Calculated properties

Q: What does PBEsol on HSE06 geometries give for a W dopant on a Hf site (WHf) in o-hafnium(IV) oxide [No. 29] (charge -1, spin 3/2, about C1 symmetry, nucleus: W with 6 O at 2.07 to 2.23 Å, part of the defect and with the most spin) (remark: transition-metal guests' couplings missed their lab check; the electron may be partly the host's own; the orbital term is left out, and may be large; the isotropic part lacks core polarization)?
A: The ¹⁸³W anisotropic HFCC (A∥ − A_iso)/2 is -3.27 MHz.